According to RPA+ on r²SCAN's orbitals, diffusion of interstitial C in zinc-blende BAs (q=-2) (remark: r2SCAN's gap at that k-point is only 0.44 eV in one structure, and the RPA is unsure at small gaps; r2SCAN's own value at that k-point differs by 0.54 eV from that with the cell's usual sampling, so the defect's levels disperse or its state differs; this method missed its lab check) has a diffusion barrier (at least along [0 0 1]) of 1.41 eV.

According to r²SCAN with HSE06 band edges, O vacancy in SrLaMgTaO6 [Pc] (site 2a at 0.0 0.48 0.79, in the growth that favours it most) has a formation energy in the +2 charge state with the Fermi level at the valence band maximum of -6.23 eV, a formation energy in the +1 charge state with the Fermi level at the valence band maximum of -2.69 eV, a formation energy in the 0 charge state with the Fermi level at the valence band maximum of 1.64 eV, a formation energy in the -1 charge state with the Fermi level at the valence band maximum of 6.74 eV and a formation energy in the -2 charge state with the Fermi level at the valence band maximum of 12.50 eV.

At the HSE06 hybrid DFT level, O on C's site in 4H-SiC [P63mc] shows a defect magnetic moment μ in the q = +2 state of 0 Bohr magnetons, a defect magnetic moment μ in the q = +1 state of 1 Bohr magnetons and a defect magnetic moment μ in the q = 0 state of 0 Bohr magnetons.

At the HSE06 hybrid DFT level, Te-site Sb in TeO2 [C2/c] (remark: further charges may be stable) shows a trap level Et − Ev (-1/+1) of 0.97 eV and a trap depth Ec − Et (-1/+1) of 2.80 eV.

At the HSE06 hybrid DFT level, a statistically disordered mixed crystal of Sr2Mg0.5Ca0.5WO6 [I4/m] (remark: The cell didn't keep the structure that is given, since the atoms of one kind of site moved 0.32 Å together, so its values are those of a distorted form) shows a computed band-gap energy (incl. SOC) of 4.57 eV.

According to r2SCAN meta-GGA, a (0 1 0) slab of Y3Si2O8Cl [Pnma] (O termination above YO) has a computed surface bandgap Eg of 4.60 eV.

At the HSE06 hybrid DFT level, a (1 0 0) slab of BaTeF6 [Fdd2] (F termination above F and Ba, from the bulk band edges) shows a CBM depth below vacuum of 1.5 eV.

At the r2SCAN meta-GGA level, a (0 0 1) slab of monoclinic MgBa2Si2O7 (Ba termination above O) shows a displacement of surface barium atoms away from the middle of the slab of -0.13 Å.